When SnPbFe2Mn4 [P-4m2] is calculated with DFT-PBEsol (remark: not the ground state; doubtful: the cells may be in different spin or electronic states, so their differences needn't come from the stated change), the density is 9.888 g/cm³, the mean distance to the nearest neighbour is 2.630 Å, the lattice constant a is 3.948 Å, the lattice constant c is 7.084 Å and the mean distance from the Sn site to its 8 nearest neighbours is 2.610 Å. We ran DFT-r2SCAN on ordered Mo0.5W0.5S3 [P4mm] and found that its density is 3.261 g/cm³, its mean distance to the nearest neighbour is 2.209 Å, its lattice constant a is 6.331 Å, its lattice constant c is 5.998 Å and its mean distance from the S site to its first shell of neighbours is 2.275 Å. We ran DFT-r2SCAN on Ga2AuTa [P4/mmm] and found that its density is 13.28 g/cm³, its mean distance to the nearest neighbour is 2.800 Å, its lattice constant a is 4.144 Å, its lattice constant c is 3.768 Å and its mean distance from the Au site to its 12 nearest neighbours is 2.844 Å. When SnZn2Nb [P4/mmm] is calculated with DFT-PBEsol, the density is 8.568 g/cm³, the mean distance to the nearest neighbour is 2.854 Å, the lattice constant a is 4.075 Å, the lattice constant c is 3.996 Å and the mean distance from the Sn site to its 12 nearest neighbours is 2.863 Å. We ran DFT-r2SCAN on IrPt5Ge3 [Amm2] and found that its density is 16.56 g/cm³, its mean distance to the nearest neighbour is 2.470 Å, its lattice constant a is 3.681 Å, its lattice constant b is 11.61 Å, its lattice constant c is 6.505 Å and its mean distance from the Ir site to its 12 nearest neighbours is 2.796 Å. We ran DFT-PBEsol on Al5Cu4Mn [P4/mmm] and found that its density is 5.787 g/cm³, its mean distance to the nearest neighbour is 2.529 Å, its lattice constant a is 2.967 Å, its lattice constant c is 14.48 Å and its mean distance from the Al site to its 12 nearest neighbours is 2.676 Å. When Pb3Cd2S3Se2 [R-3m] is calculated with DFT-r2SCAN, the density is 7.289 g/cm³, the mean distance to the nearest neighbour is 2.875 Å, the lattice constant a is 4.138 Å, the lattice constant c is 50.72 Å and the mean distance from the Cd site to its 6 nearest neighbours is 2.824 Å. When PbCdAg2SSe3 [Amm2] is calculated with DFT-r2SCAN, the density is 5.972 g/cm³, the mean distance to the nearest neighbour is 2.569 Å, the lattice constant a is 8.682 Å, the lattice constant b is 8.602 Å, the lattice constant c is 11.98 Å and the mean distance from the Pb site to its 4 nearest neighbours is 2.712 Å. We ran DFT-r2SCAN on BaSiF [R-3m] and found that its density is 4.445 g/cm³, its mean distance to the nearest neighbour is 2.595 Å, its lattice constant a is 4.170 Å, its lattice constant c is 27.45 Å and its mean distance from the Si site to its first shell of neighbours is 2.541 Å. We ran DFT-r2SCAN on GaCdSc [P-6m2] and found that its density is 6.409 g/cm³, its mean distance to the nearest neighbour is 2.791 Å, its lattice constant a is 4.568 Å, its lattice constant c is 3.256 Å and its mean distance from the Cd site to its 3 nearest neighbours is 2.637 Å. When Pb2MgZnSe4 [Pmmm] is calculated with DFT-r2SCAN, the density is 6.773 g/cm³, the mean distance to the nearest neighbour is 2.917 Å, the lattice constant a is 4.147 Å, the lattice constant b is 5.843 Å, the lattice constant c is 8.296 Å and the mean distance from the Mg site to its 6 nearest neighbours is 2.944 Å. We ran rev-vdW-DF2 on HfWSSe2Te [P3m1] and found that its density is 8.159 g/cm³, its mean distance to the nearest neighbour is 2.632 Å, its lattice constant a is 3.497 Å, its lattice constant c is 26.13 Å and its mean distance from the Hf site to its 6 nearest neighbours is 2.606 Å. We ran DFT-r2SCAN on Nb2MoC [Cmcm] and found that its density is 8.647 g/cm³, its mean distance to the nearest neighbour is 2.293 Å, its lattice constant a is 3.072 Å, its lattice constant b is 10.15 Å, its lattice constant c is 7.235 Å and its mean distance from the Nb site to its 2 nearest neighbours is 2.377 Å. We ran DFT-HSE06 on Ca3SbBrCl2 [P4/mmm] and found that its density is 2.981 g/cm³, its mean distance to the nearest neighbour is 2.985 Å, its lattice constant a is 6.063 Å, its lattice constant c is 5.954 Å and its mean distance from the Sb site to its 6 nearest neighbours is 3.013 Å. When La5BaSe8 [I-4] is calculated with DFT-r2SCAN, the density is 6.236 g/cm³, the mean distance to the nearest neighbour is 3.059 Å, the lattice constant a is 9.222 Å, the lattice constant c is 9.166 Å and the mean distance from the Se site to its 9 nearest neighbours is 3.297 Å. When NiAg2Ir [I4/mmm] is calculated with DFT-r2SCAN, the density is 12.99 g/cm³, the mean distance to the nearest neighbour is 2.671 Å, the lattice constant a is 3.777 Å, the lattice constant c is 8.361 Å and the mean distance from the Ag site to its 12 nearest neighbours is 2.768 Å. We ran DFT-PBEsol on InAu2Mn [Pmmm] and found that its density is 13.50 g/cm³, its mean distance to the nearest neighbour is 2.832 Å, its lattice constant a is 3.684 Å, its lattice constant b is 4.303 Å, its lattice constant c is 4.374 Å and its mean distance from the In site to its 12 nearest neighbours is 2.920 Å. When AuPt3As8 [R-3] is calculated with DFT-r2SCAN, the density is 10.26 g/cm³, the mean distance to the nearest neighbour is 2.466 Å, the lattice constant a is 8.566 Å, the lattice constant c is 10.56 Å and the mean distance from the As site to its 4 nearest neighbours is 2.510 Å. We ran DFT-r2SCAN on Al4Ir2Co [C2/m] and found that its density is 9.063 g/cm³, its mean distance to the nearest neighbour is 2.446 Å, its lattice constant a is 12.79 Å, its lattice constant b is 2.855 Å, its lattice constant c is 6.316 Å and its β of the conventional cell is 118.9 °. We ran DFT-r2SCAN on Ta4Al2CN [P-31m] and found that its density is 11.91 g/cm³, its mean distance to the nearest neighbour is 2.345 Å, its lattice constant a is 5.234 Å and its lattice constant c is 14.18 Å. When Rh7Au [Fm-3m] is calculated with DFT-r2SCAN, the density is 13.44 g/cm³, the mean distance to the nearest neighbour is 2.716 Å, the lattice constant a is 7.682 Å and the mean distance from the Au site to its 12 nearest neighbours is 2.716 Å. When Ge7C3 [Cm] is calculated with DFT-r2SCAN, the density is 5.662 g/cm³, the mean distance to the nearest neighbour is 2.012 Å, the lattice constant a is 11.79 Å, the lattice constant b is 3.529 Å, the lattice constant c is 8.798 Å and the β of the conventional cell is 119.2 °. We ran HSE06+D3 on C36H30S6 [P-1] and found that its density is 1.393 g/cm³, its mean distance to the nearest neighbour is 1.209 Å, its lattice constant a is 5.148 Å, its lattice constant b is 8.240 Å, its lattice constant c is 19.07 Å and its mean distance from the S site to its 2 nearest neighbours is 1.769 Å. We ran DFT-r2SCAN on SnHfSr2Se6 [P4mm] and found that its density is 5.352 g/cm³, its mean distance to the nearest neighbour is 2.729 Å, its lattice constant a is 5.206 Å, its lattice constant c is 10.83 Å and its mean distance from the Se site to its 2 nearest neighbours is 2.657 Å.